First-principles data

NaMg₂Pd₂Pt (Cmmm)
functional: DFT-r2SCAN
mass density: 7.03 g/cm³
ΔE vs. competing phases: 169 meV per atom
cohesive energy of the solid: 3.50 eV atom⁻¹
DOS at the Fermi level: 0.34 per eV per atom